Within r²SCAN+U, MgFeGaO₄ (P4₁22, No. 91) is found to have a G-modulus of 95 GPa and an elastic modulus (E) of 245 GPa.

Within r²SCAN, DyMg2Cu9 (P63/mmc) is found to have a mass density of 7.64 g/cm3, a decomposition energy ΔE_d (compound minus competing phases) of -11 meV atom⁻¹ and a DOS at the Fermi level of 0.37 per eV per atom.

Within r²SCAN, Ta₂ZnC (P6₃/mmc, No. 194) is found to have a mass density of 12.82 g/cm3, a decomposition energy ΔE_d (compound minus competing phases) of 79 meV atom⁻¹, an energy of cohesion of 6.70 eV per atom and a DOS at the Fermi level of 0.23 per eV per atom.

Within r²SCAN, hexagonal dinickel silicide is found to have a mass density of 7.57 g/cm3, a decomposition energy ΔE_d (compound minus competing phases) of 50 meV atom⁻¹, an energy of cohesion of 5.12 eV per atom and a DOS at the Fermi level of 0.56 per eV per atom. Experimentally, it has a density of 7.88 g/cm³ (θ, hexagonal, X-ray).

Within HSE06, CaBi₄O₉ (Cmc2₁, No. 36) is found to have a theoretical bandgap of 1.06 eV.

Within r²SCAN, sodium orthoplumbate (P1̄, No. 2) is found to have a theoretical bandgap of 1.81 eV.

Within r²SCAN, neptunium disilicide (I4₁/amd, No. 141) is found to have an average energy of a set of vacancies of 0.66 eV.

Within r²SCAN, the (1 1 0) Zn₁₆Ti₇GeO₃₂ surface (C2/m, No. 12) is found to have a γ_surf of 1.24 J m-2.